Computed values

formula & system & theory & density of electronic states g(E) within roughly 0.2 eV on either side of the Fermi level [states/eV per atom] \\
\hline
SrCa4Mg & (110) thin film, around 8 Å in thickness, indices relative to the ordered structure's axes & rMS-RPBEl & 1.028 \\